First-principles data

MACE-MPA-0 (machine-learned potential) gives a (110)-oriented Ni1 Si1 V1 surface (space group F-43m, cubic) (7.8 Å slab) an E_surf of 1.95 J/m2. GGA-PBEsol predicts that a (11-20)-oriented Al2 As1 In1 P2 surface (space group P3m1, trigonal) (6.0 Å slab) has an E_surf of 0.84 J/m2. GGA-PBE predicts that a (100)-oriented tetragonal HfO2 surface (9.0 Å slab) has an E_surf of 1.44 J/m2. GGA-PBE gives a (10-11)-oriented hexagonal GeSb2Te4 surface (space group R-3m, rhombohedral) (7.5 Å slab) an E_surf of 0.21 J/m2. MACE-MPA-0 (machine-learned potential) predicts that a (100)-oriented Hf1 O4 V1 surface (space group P-421m, tetragonal) (7.0 Å slab) has an E_surf of 0.79 J/m2. LDA+SOC predicts that a (11-20)-oriented Ge2 Se1 Sn1 Te2 surface (space group P3m1, trigonal) (8.5 Å slab) (remark: doubtful: it includes the strain energy of another functional's geometry) has an E_surf of 0.42 J/m2. GGA-PBE predicts that the (001) surface of HfTiO4 (space group P2/c) (10.2 Å film) has an E_surf of 1.06 J/m2. GGA-PBEsol predicts that a (11-20)-oriented Mg1 Pb2 surface (space group P-6m2, hexagonal) (6.9 Å slab) has an E_surf of 0.45 J/m2. GGA-PBEsol gives a (001)-oriented Li1 O2 Sc1 surface (space group P41212, tetragonal) (8.2 Å slab) an E_surf of 1.26 J/m2. GGA-PBE predicts that a (010)-oriented As2 Ga3 P1 surface (space group Imm2, orthorhombic) (6.0 Å slab) has an E_surf of 0.62 J/m2. GGA-PBEsol predicts that the (010) surface of Fe3PtPdNi (space group Amm2) (7.4 Å film) has an E_surf of 2.47 J/m2. PET-MAD-S 1.6 (machine-learned potential) predicts that a (11-20)-oriented Cd2 I1 P1 surface (space group P3m1, trigonal) (8.7 Å slab) has an E_surf of 0.27 J/m2. GGA-PBE gives a (11-20)-oriented ordered In0.4Ga0.4Al0.2As surface (space group R3m, rhombohedral) (8.4 Å slab) an E_surf of 0.48 J/m2. PBEsol+D3(BJ) gives a (100)-oriented ordered Ge0.5Si0.5O2 surface (space group Cmmm, orthorhombic) (9.2 Å slab) (remark: doubtful: it includes the strain energy of another functional's geometry) an E_surf of 1.90 J/m2. vdW-DF-C09 predicts that a (11-20)-oriented delta-WN surface (8.5 Å slab) (remark: doubtful: it includes the strain energy of another functional's geometry) has an E_surf of 2.48 J/m2. MACE-MPA-0 (machine-learned potential) predicts that a (100)-oriented Mo3 Nb1 W2 surface (space group C2/m, monoclinic) (19.0 Å slab) has an E_surf of 3.81 J/m2.